First-principles data

Q: What does r2SCAN+rVV10 give for a free-standing ZrO2 slab (parent phase: tetragonal P42/nmc, orientation: (112), cation layers: 8) (orientation given for a 3.6 × 3.6 × 5.2 Å bulk cell, excess oxygen bound as peroxide, 1 O per 37 Å² cell on each surface) (remark: not checked against measurements; the k-mesh can miss a band edge)?
A: The χ (bulk CBM, two-surface average) is 2.87 eV.